chromium–rhenium neutral-atom pair in isolation, lowest-energy electronic solution found, classical scattering integral over the repulsive part of the pair potential, energy as E$_{CM}$ by scalar-relativistic LDA (remark: not checked against measurements) → momentum transfer cross-section σ$_{mt}$ at a collision energy of 100 eV 3.79 Å², momentum transfer cross-section σ$_{mt}$ at a collision energy of 300 eV 2.56 Å², momentum transfer cross-section σ$_{mt}$ at a collision energy of 1000 eV 1.51 Å², momentum transfer cross-section σ$_{mt}$ at a collision energy of 3000 eV 0.833 Å²
beta-trisilicon tetranitride, Ti–H defect pair (Ti$_{Si}$–H$_{i}$), defect charge of +1 by DFT-r2SCAN → Bader charge on a single N atom at 2.8 Å from the defect centre, the higher of 2 distinct values there -2.02 e, Bader charge on a single N atom at 2.9 Å from the defect centre -2.31 e, Si Bader charge (mean of 2 atoms, 3.3 Å from defect centre) 3.08 e, Bader charge on a single N atom at 3.3 Å from the defect centre -2.31 e, Bader charge on a single N atom at 3.5 Å from the defect centre -2.31 e, Bader charge on a single Si atom at 3.7 Å from the defect centre 3.09 e
the gas-phase dissociative electron attachment e⁻ + TaF2(OH) → TaF(OH)⁻ + F by CCSD(T)//ωB97X-D3(BJ) (remark: not checked against measurements; a ground state's spin is unsure) → thermochemical threshold E$_{th}$(0 K) 5.57 eV
an isolated pair of neutral Se and Zr atoms, lowest electronic state found, classical scattering by the repulsive part of the potential, by centre-of-mass energy by scalar-relativistic Hartree-Fock (remark: not checked against measurements) → momentum transfer cross-section σ$_{mt}$ at a collision energy of 100 eV 4.77 Å², momentum transfer cross-section σ$_{mt}$ at a collision energy of 300 eV 2.90 Å², momentum transfer cross-section σ$_{mt}$ at a collision energy of 1000 eV 1.51 Å², momentum transfer cross-section σ$_{mt}$ at a collision energy of 3000 eV 0.804 Å²
third intermediate in the aqueous cleavage of the Sn-O bond of Sn(OH)3-OSn(OH)3 (a cluster model of SnO2) by NH2OH (by its O), 3 further explicit waters, etchant at 1 mol/L, a path on which the metal first binds the new group; at this point: with the bond whole and a new group other than water on the metal by B3LYP-D4/C-PCM → interatomic distance r(Sn-O) for the bond to the departing group 2.676 Å
LaF$_3$(0001) surface, ligand transfer F* + SiHCl(CH3)2 → Cl* + SiHF(CH3)2, which hands Cl to a top La atom (originally bonded to 9 F), surface unit cell of 1.33 nm² by rev-vdW-DF2//r²SCAN+rVV10 (remark: not checked against measurements) → adsorption energy of the reactant in the initial state, negative when bound -0.48 eV, ΔE (separated reactants → separated products) -0.38 eV, energy change from the separated reactants to the products as adsorbed, desorption not included -0.08 eV
first intermediate in the aqueous cleavage of the Si-O bond of Si(OSiH3)3-OH (a cluster model of SiO2) by HF with acetic acid, 3 further explicit waters, etchant at 1 mol/L, its parts already together, associative path; at this point: adduct by B3LYP-D4/C-PCM → interatomic distance r(Si-O) for the bond to the departing group 1.681 Å, Si-F bond length (entering group) 1.750 Å, new bond–leaving group bond angle 87 °
Si(100)-(2×1), with one Br on each dimer atom, etch step (*Si)2(*SiBr)SiBr + HF(g) → (*Si)2(*SiBr)SiF + HBr(g) (HF replacing Br), 1.18 nm² cell by r²SCAN+rVV10 → zero-point vibrational energy (ZPVE) correction to the barrier height from the adsorbed state -0.11 eV, ΔZPE (separated reactants → TS) -0.07 eV, ZPE correction to the reactant adsorption energy 0.05 eV, ΔZPE of reaction (isolated reactants to isolated products) -0.04 eV
theta-aluminium oxide, N dopant on an O site, charge-state-specific ground-state geometry by DFT-HSE06 (remark: not checked against measurements) → (+/0) level relative to the valence band maximum 1.32 eV, linear pressure coefficient of ε(+1/0) − E$_{VBM}$ -8 meV/GPa, rate of change with pressure of E$_C$ − E$_T$ for the (+1/0) level 54 meV/GPa
amorphous InGaZnO_x (In/Ga/Zn molar ratio 5/1/3), O atom (neighbours Ga at 1.83 Å (which has 5 O), In at 2.10 Å (5 O), In at 2.16 Å (4 O); 3.34 Å from the defect) at an O vacancy (charge 0; the missing O was bonded to 3 In and 1 Zn; nearest metals In at 1.7 Å, In at 1.8 Å, In at 2.7 Å, Zn at 2.7 Å and In at 3.6 Å), convolved with a 1 eV broadening function, energies calibrated on the observed peak of ZnO by r²SCAN with a full core hole (remark: such values missed their lab check; a learned potential made the glass) → O K-edge XANES onset energy at σ = 0.25 Mb 531.64 eV, center of gravity of the O K-edge absorption from 528 to 548 eV 538.47 eV, location of the 1st of 3 maxima in the O K-edge absorption cross-section 536.0 eV, O K-edge NEXAFS peak energy (2nd peak out of 3) 538.4 eV, energy of the 3rd of 3 peaks in the O K-edge XAS spectrum 544.9 eV
C vacancy near the interface of SiO$_2$ on the (0001) and (000-1) faces of 4H-SiC, interface 2: SiO$_2$ on the (000-1) C-polar face of 4H-SiC, site 5.8 Å into the 4H-SiC, 4 Si neighbours by DFT-HSE06 (remark: one site in one model; a metastable level; this method missed its lab check) → 0/-1 trap level above the valence band edge of 4H-SiC 2.73 eV, E$_C$ − ε(0/-1) of 4H-SiC 0.41 eV, E$_t$ − E$_v$ (0/-1), a-SiO$_2$ 5.17 eV, E$_C$ − E$_t$ (0/-1, a-SiO$_2$) 2.30 eV, -1/-2 trap level above the valence band edge of 4H-SiC 2.66 eV, E$_C$ − ε(-1/-2) of 4H-SiC 0.47 eV
the reaction cyclo[CH(SiI)CHCHCHCH]* → cyclo[CH(Si)CHCHCHCH]* + I* on Si-terminated hexagonal MoSi2(10-11) by harmonic transition-state theory on RPBE//rev-vdW-DF2 → log10 of the forward rate coefficient in s⁻¹ at 200 °C 7.4, log10 of the forward rate coefficient in s⁻¹ at 300 °C 8.3, log10 of the forward rate coefficient in s⁻¹ at 400 °C 8.9
indium gallium zinc oxide in #10, H–O defect pair (H$_{i}$–O$_{i}$), ordered rows of Ga and Zn, defect charge +1, C1 point symmetry by HSE06 at r²SCAN's lattice → bond length r(H–O) in the defect centre 0.984 Å, H···O distance from the defect H atom to the nearest acceptor it points toward 1.758 Å, d(O–O) at the defect 1.420 Å
amorphous SiO$_2$ surface bearing 4.1 Si-CH$_3$ groups per square nanometer, etch step (*O)2Si(CH3)2 + HF(g) → (*O)2SiF(CH3) + CH4(g) (HF replacing CH3), Si site, starting coordination 2 O (1.64, 1.65 Å) + 2 C (1.84, 1.85 Å), rupture of the 1.84 Å bond, lateral cell area 1.45 nm² by r²SCAN+rVV10 (remark: not checked against measurements; may include the release of crowding strain; one patch of a glass that a learned potential made; one site of one small amorphous model) → ΔE$_{rxn}$ with reactants and products at infinite separation -2.34 eV, energy of reaction from infinitely separated reactants to surface-bound products prior to desorption -2.42 eV, energy required to desorb the volatile reaction product 0.08 eV
H$_2$O adsorbed on the bare (110) facet of Ta, coverage 0.81 × 10¹⁴ cm⁻², molecular state by rev-vdW-DF2 (remark: the same calculation in r2SCAN+rVV10 missed its lab check; at best metastable, as a reacted form is lower in r2SCAN+rVV10) → binding energy to the surface (negative if bound) -0.69 eV
gas-phase reaction SiH2(NHtBu)2 + NH3 → SiH2(NH2)(NHtBu) + tBuNH2 by CCSD(T)//PBE0-D3(BJ) (remark: not checked against measurements) → reaction enthalpy change, ΔH$_{rxn}$ (298 K) 3.0 kJ mol⁻¹